Calculated properties

Ca2In2S5 (P-3m1), positive charge carriers (holes) by HSE06 + SOC → thermopower S with 1e+18 carriers/cm³ at 600 K 626 uV/K, thermopower S with 1e+19 carriers/cm³ at 600 K 429 uV/K, thermopower S with 1e+20 carriers/cm³ at 600 K 237 uV/K, thermopower S with 1e+21 carriers/cm³ at 600 K 64 uV/K